DFT results

Compound; Space group; Method; Theoretical density [g/cm3]; Decomposition energy ΔEd (compound minus competing phases) [meV per atom]; Cohesive energy [eV atom⁻¹]
MnAlO2; R-3m; DFT (r2SCAN); 4.62; 105; 5.59